First-principles data

DFT (PBEsol) predicts that Rb3Cs3H3BrCl2 (Cm) has an E_form of -1.06 eV/atom.
DFT-LDA gives In4Ag2Zr (P4/mmm) an E_form of -0.18 eV/atom.
DFT (PBEsol) predicts that MgZnO2 (P4/mmm) has an E_form of -2.11 eV/atom.
PET-OMat-S (machine-learned potential) gives ordered Sn0.25Ge0.75Se (P3m1) (remark: doubtful: it includes the strain energy of another functional's geometry) an E_form of -0.24 eV/atom.
HSE06 hybrid DFT gives AuCaSi (P-6m2) an E_form of -0.62 eV/atom.
MACE-MPA-0 (machine-learned potential) gives InRhPtSc (F-43m) an E_form of -0.87 eV/atom.
DFT (PBEsol) predicts that Zn2Li2PSb (R3m) has an E_form of -0.40 eV/atom.
r2SCAN meta-GGA predicts that Ga3AlN2P2 (Cm) has an E_form of -0.49 eV/atom.
HSE06 hybrid DFT gives Ni3FeZr8 (P422) an E_form of -0.12 eV/atom.
DFT-LDA predicts that Cu2Ir (C2/m) has an E_form of 0.19 eV/atom.
r2SCAN-L predicts that InCuNi2 (P4/mmm) (remark: doubtful: it includes the strain energy of another functional's geometry) has an E_form of -0.06 eV/atom.
MACE-MPA-0 (machine-learned potential) predicts that Al4In2Ag3Li3Se12 (I-4) has an E_form of -0.80 eV/atom.
DFT-LDA gives TlRbO (R3m) an E_form of -1.04 eV/atom.
DFT-LDA gives Ba2AgAuO4 (C2/m) an E_form of -1.73 eV/atom.
OFR2 gives WHfSi (Ima2) an E_form of -0.43 eV/atom.
r2SCAN meta-GGA gives SnBa3O4 (I4/mmm) an E_form of -2.18 eV/atom.
r2SCAN+D3(BJ) predicts that AgSbS2 (Pnma) has an E_form of -0.30 eV/atom. As measured, AgSbS2 (phase not stated) has a formation enthalpy of -103 kJ/mol, or -0.267 eV/atom (298 K, EMF).
HSE06 hybrid DFT predicts that V3Ge (P4/mmm) has an E_form of -0.39 eV/atom. Experiment gives V3Ge (cubic, Pm-3n) a formation enthalpy of -141.2 kJ/mol (298 K).
DFT-LDA predicts that Mn5SbTe2 (I4/mmm) (remark: doubtful: it includes the strain energy of another functional's geometry) has an E_form of 0.18 eV/atom.
optB88-vdW predicts that WV2HfN4 (Pmm2) (remark: doubtful: it includes the strain energy of another functional's geometry) has an E_form of -1.29 eV/atom.
DFT-LDA predicts that CuCoRuTa (F-43m) has an E_form of -0.08 eV/atom.
DFT (PBEsol) predicts that Rh2SrGeP (I4mm) has an E_form of -0.92 eV/atom.
HSE06 hybrid DFT gives Al3Ga5Sb2As6 (Amm2) an E_form of -0.44 eV/atom.
DFT (PBEsol) gives GaTlAg2SSe3 (P1) an E_form of -0.29 eV/atom.